| compound | symmetry | case | method | remark | result | experiment |
|---|---|---|---|---|---|---|
| monoclinic Cd3Mg3S2Se4 | No. 8 | substitutional Sb impurity at the Se site (Sb_Se) (site 2 of 4), 1 in 12 | HSE12 | doubtful | calculated largest energy gap near the Fermi level 1.106 eV | - |
| K2CuP | Cmcm | neutral Cu interstitial, 32-atom cell | r²SCAN+D3(BJ) | - | calculated largest energy gap near the Fermi level 1.315 eV; calculated occupied-unoccupied gap 0.000 eV | - |
| trigonal Ga3InP3Sb | No. 156 | - | HSE12s | - | calculated largest energy gap near the Fermi level 0.379 eV; calculated occupied-unoccupied gap 0.379 eV | - |
| tetragonal HgBeGeSe4 | No. 82 | substitutional Si impurity at the Ge site (Si_Ge), 1 in 5 | DFT (PBEsol) | - | calculated largest energy gap near the Fermi level 0.903 eV; calculated occupied-unoccupied gap 0.903 eV | - |
| tetragonal Sn2BeMgAs4 | No. 82 | substitutional Ag impurity at the Mg site (Ag_Mg), 1 in 4 | HSE06 hybrid DFT | - | calculated largest energy gap near the Fermi level 0.823 eV; calculated occupied-unoccupied gap 0.000 eV | - |
| tetragonal Li8N2Te | No. 109 | substitutional Br impurity at the Te site (Br_Te), 1 in 4 | r2SCAN meta-GGA | - | calculated largest energy gap near the Fermi level 1.589 eV; calculated occupied-unoccupied gap 0.000 eV | - |
| cubic RuMgCaH6 | No. 216 | substitutional Sr impurity at the Mg site (Sr_Mg), 1 in 8 | evGW0@PBEsol | - | calculated largest energy gap near the Fermi level 3.991 eV; calculated occupied-unoccupied gap 3.991 eV | - |
| 2H delafossite CuYO2 | - | substitutional Ru impurity at the Y site (Ru_Y), 1 in 8 | TPSSh | doubtful: the run may have ended in a false, metastable or unconverged electronic or spin state | calculated largest energy gap near the Fermi level 1.594 eV; calculated occupied-unoccupied gap 0.000 eV | undoped CuYO2 (phase not stated): optical gap = 3.5 eV |